| compound | space group | system | method | remark | result |
|---|---|---|---|---|---|
| Ba2LaFe3O9 | P-3m1 | neutral antisite La on the Ba sublattice (La_Ba), 45-site supercell, all Δμ = 0 relative to the elemental phases | rMS-RPBEl | doubtful: it includes the strain energy of another functional's geometry | formation energy E_f -2.64 eV |
| Pd5S2 | P-1 | neutral Pd vacancy (4-fold site), 28-atom cell, S-rich | MACE-MPA-0 (machine-learned potential) | - | formation energy E_f -0.06 eV |
| Sc4PtCu2Al | R-3m | - | r2SCAN | - | a 4.640 Å; unit-cell parameter c 22.93 Å |
| Nb8As3P5 | Pmm2 | - | optB86b-vdW | doubtful: it includes the strain energy of another functional's geometry | E_form -0.91 eV atom⁻¹ |
| antarcticite (CaH12O6Cl2) | - | neutral Cl vacancy (V_Cl), simulation box of 42 atoms | WC | - | net spin magnetic moment per cell 0.927 μB; max. atomic spin moment m_s 0.018 μB |
| Ti3WAl2C2 | P3m1 | Ag substituting for Ti (site 2 of 3), 1 in 12 | HSE06 | - | N(E) within ~0.4 eV of E_F 0.311 states/eV per atom |
| In2GaBSb4 | Pmm2 | Cd substituting for In (Cd_In), 1 out of 8 | r2SCAN | - | N(E) within ~0.4 eV of E_F 0.182 states/eV per atom |
| KSr2RuO5 | Immm | (100) surface, 7.7 Å film | HSE06 | not the ground state | max. atomic spin moment m_s 1.760 μB |
| MgHf2Ir3 | P4/mmm | (110) face, 8.9 Å thin film | r2SCAN+rVV10 | - | workfunction 4.52 eV |
| Ca2Pd3Zn | R-3m | Y substituting for Ca, 1 in 8 | PBEsol | - | substitution energy -0.28 eV |
| D019 Ti3In | - | - | LDA | - | calculated bandgap energy 0.00 eV |
| NbPt9Zn2 | P4/mmm | Li substituting for Zn (Li_Zn), 1 out of 4 | r2SCAN+SOC | doubtful: it includes the strain energy of another functional's geometry | substitution energy -0.12 eV |